When a C atom (in a molecule with no bond to the surface; bonded to 3 H and C; one of 2 alike) of intact adsorbed 3-hexyne on hydroxylated α-Al2O3(0001) surface with 15.3 bridging OH groups per nm² (coverage 0.73 per nm²) is calculated with r2SCAN+rVV10, the r(C-H) is 1.09 Å, the carbon–carbon bond length is 1.53 Å and the vertical position with respect to the top non-H surface atom prior to adsorption is 3.1 Å.

We ran r2SCAN+rVV10 on a C atom (in a molecule with no bond to the surface; bonded to 3 H and C) of intact adsorbed (1,5-cyclooctadiene)(ethylcyclopentadienyl)iridium on α-cristobalite SiO2(101) surface with 4.9 single silanol groups per nm² (coverage 0.61 per nm²) and found that its r(C-H) is 1.09 Å, its carbon–carbon bond length is 1.52 Å and its vertical position with respect to the top non-H surface atom prior to adsorption is 3.9 Å.

We ran r2SCAN+rVV10 on a C atom (bonded to H and 2 C, and to Ge of the surface) of intact adsorbed MgCp2 on adsorbate-free Ge(100) with buckled Ge-Ge dimers in a p(2×2) arrangement (coverage 0.78 per nm²) (remark: partly dissociated, with a bond stretched by over 18%) and found that its r(C-H) is 1.09 Å, its carbon–carbon bond length is 1.46 Å, its adsorbate–surface C–Ge bond length is 2.13 Å and its vertical position with respect to the top non-H surface atom prior to adsorption is 1.6 Å.

We ran r2SCAN+rVV10 on a C atom (in C2H5O; bonded to 2 H, O and C) of reacted EtOH (split into C2H5O (on Hf) and H (on O)) on bare amorphous HfO2 substrate (coverage 0.84 per nm²) (remark: one small patch, and a learned potential made the glass; other products may be lower) and found that its r(C-H) is 1.10 Å, its r(C-O) is 1.42 Å, its carbon–carbon bond length is 1.52 Å and its vertical position with respect to the top non-H surface atom prior to adsorption is 1.1 Å.

We ran r2SCAN+rVV10 on a C atom (bonded to 3 H and N; C-N 1.46 Å) of intact adsorbed Hf(NEtMe)4 on Ru(0001), with a quarter layer of O in hcp hollows (2×2) (coverage 0.57 per nm²) and found that its r(C-H) is 1.10 Å and its vertical position with respect to the top non-H surface atom prior to adsorption is 4.7 Å.

When a C atom (bonded to 2 H, O and C; C-O 1.44 Å, C-C 1.51 Å; one of 2 alike) of intact adsorbed Si(OEt)4 on O(2×1)/Mo(110) with threefold-hollow adsorption at θ_O = 0.5 (coverage 0.89 per nm²) is calculated with r2SCAN+rVV10 (remark: at best metastable, as a reacted form is lower), the r(C-H) is 1.09 Å and the vertical position with respect to the top non-H surface atom prior to adsorption is 3.1 Å.